Calculated properties

TaTiIr$_2$Rh$_2$Zn$_2$ [P$\bar{4}$m2, no. 115] ((1,1) superlattice) was studied in DFT-r2SCAN, where its formation energy per atom equals -0.73 eV/atom. Within DFT-r2SCAN, Sr3MgSe4 [P4/mmm] is found to have a V/N of 28.7 Å3/atom.